Calculated properties

formula	system	method	remark	result
fragmentation of surface-bound AlH(CH$_3$)$_2$ into surface-bound AlH(CH$_3$) and CH$_3$ on NiAl(110) with Al/Ni termination and a pre-existing Ni adlayer of 22.4 atoms nm⁻²	in-plane cell area 0.94 nm²	harmonic transition-state theory on rev-vdW-DF2	this method missed its lab check on clean surfaces' barriers; the surface itself rearranges; the program warned about an electronic state; the layer rearranges into a higher form than its reference, and a lower one may exist; an adsorbed state may be short-lived; it may split as it lands	log10 of the forward rate constant in s⁻¹ (200 °C) 10.1; log10 of the forward rate constant in s⁻¹ (300 °C) 10.7; log10 of the forward rate constant in s⁻¹ (400 °C) 11.0
α-alumina	H–La defect pair (H$_{i}$–La$_{Al}$), charge 0, spin 1/2, about C1 symmetry, nucleus: O with 3 Al at 1.86 to 1.92 Å, 1 H at 2.01 Å and 1 La at 2.49 Å, 2.01 Å from the atom with the most spin	DFT-HSE06	this charge is never the stable one	principal ¹⁷O hyperfine value (smallest in size) -38.0 MHz; principal ¹⁷O hyperfine value (middle in size) -38.0 MHz; principal ¹⁷O hyperfine value (largest in size) -78.2 MHz; core-polarization part of the isotropic ¹⁷O hyperfine coupling 10.3 MHz
solid Ru(C17H29)(C13H19) (C17H29 has SMILES CC(C)(C)c1cc(C(C)(C)C)[c-](C(C)(C)C)c1, C13H19 has SMILES C=C(C)[CH-]C1=CCC2CC1C2(C)C)	molecular crystal, space group P212121, 4 formula units per primitive cell, hypothetical packing copied from the Fe analogue	rev-vdW-DF2	this method missed its lab check on differences between like compounds; this functional's sublimation energies depend on the pseudopotentials	static sublimation energy (no vibrations) 142.3 kJ/mol; sublimation enthalpy at 298 K (estimated as the static energy minus 2RT) 137.3 kJ/mol; energy to separate the crystal into unrelaxed molecules 145.4 kJ/mol; energy change of a free molecule on relaxing from its shape in the crystal -3.2 kJ/mol
amorphous sp²-bonded BN	reaction B-N + H2S → B-SH + H-N of one molecule with one B-N bond, at one 1.46 Å bond picked as typical, with the attacked B bonded to 3 N, and the leaving N to 3 B at angles of 121° and 129° to the bond	r2SCAN+rVV10	this method missed its lab check on reaction energies; the glass is a bond-switching model	reaction energy (from the free gas and the empty glass, negative if favourable) 0.34 eV